| formula | symmetry | system | method | remark | result |
|---|---|---|---|---|---|
| tetragonal Mg2AuGaSe4 | No. 121 | V_Ga[0] defect, 32-atom cell | PBEsol+D3 | doubtful | net spin moment of the cell 0.000 μB; largest spin moment on one atom 0.000 μB |
| rhombohedral YScO2 | No. 166 | Y_Sc[0] defect, 28-atom cell | DFT-HSE06 | - | calculated gap between filled and empty levels 0.000 eV |
| Cu2CdSiS2Se2 | Fmm2 | Sb substituting for Se, 1 in 8 | DFT-r2SCAN | - | net spin moment of the cell 1 μB; largest spin moment on one atom 0.181 μB |
| monoclinic zirconium(IV) molybdate | No. 12 | Ta_Mo defect, 1 in 8 | optB86b-vdW | doubtful: it includes the strain energy of another functional's geometry | substitution energy 0.0 eV |
| hexagonal Ti2Al | No. 194 | Ti_Al[0] defect, 36-atom cell, Al-rich | DFT-r2SCAN | - | defect formation energy 1.9 eV |
| tetragonal ZrGaSe | No. 129 | I_Se defect, 1 in 8 | DFT-HSE06 | - | substitution energy 1.6 eV |
| tetragonal Ni6Zn2C | No. 123 | O_i[0] defect, 36-atom cell | vdW-DF2 | doubtful: the average over energy may be far from the value at the Fermi level itself, and can even change the other way | density of states within about 0.4 eV of the Fermi level 0.571 states/eV per atom |
| trigonal MgZn5S3Te3 | No. 156 | V_Te[0] defect (site 2 of 3), 36-atom cell, from the pure elements | r2SCAN+D3(BJ)-ATM | - | defect formation energy 3.0 eV |